Computed values

ScCu2Au (space group I4/mmm) by DFT (r2SCAN) → permittivity at 633 nm (ε1) -0.84, permittivity at 633 nm (ε2) 12
Tm5Sb3 (space group Pnma) by r2SCAN+rVV10 → permittivity at 633 nm (ε1) 3.7, permittivity at 633 nm (ε2) 11
Y3RuAu2 (space group P4/mmm) by DFT (r2SCAN) → permittivity at 633 nm (ε1) -1.9, permittivity at 633 nm (ε2) 12
half-Heusler HoPtBi by DFT (r2SCAN) → permittivity at 633 nm (ε1) 18, permittivity at 633 nm (ε2) 19
NiRhCu6 (space group Amm2) by DFT (r2SCAN) → permittivity at 633 nm (ε1) -13, permittivity at 633 nm (ε2) 21
Sr2Au6Si3 (space group P-62m) by DFT (r2SCAN) → permittivity at 633 nm (ε1) -5.0, permittivity at 633 nm (ε2) 15
Ca2Ag12Al5 (space group R-3m) by DFT (r2SCAN) → permittivity at 633 nm (ε1) -18, permittivity at 633 nm (ε2) 13
Mg3GaBi2 (space group C2/m) by r2SCAN+rVV10 → permittivity at 633 nm (ε1) 8.7, permittivity at 633 nm (ε2) 34